* Ge₂Pd₂Sr (I4/mmm, #139), crystal structure from r2SCAN: HSE06 ballistic conductance per area (across the (001) plane) 0.633 ×10¹⁵ S/m², ballistic conductance per area (across the (100) plane) 0.679 ×10¹⁵ S/m², ballistic conductance per area (across the (110) plane) 0.648 ×10¹⁵ S/m², ballistic conductance per area (across the (101) plane) 0.684 ×10¹⁵ S/m², ballistic conductance per area (across the (111) plane) 0.662 ×10¹⁵ S/m²